{"formula": "Nb11W5", "sg": "Pm-3m", "xc": "r2SCAN", "volume per atom [A^3/atom]": 17.2}